Calculated properties

SnGe2 (Pmma, #51) / r2SCAN meta-GGA / magnetization M 0.00 μB per atom
MgBeC (P4/nmm, #129) / r2SCAN+rVV10 / magnetization M 0.00 μB per atom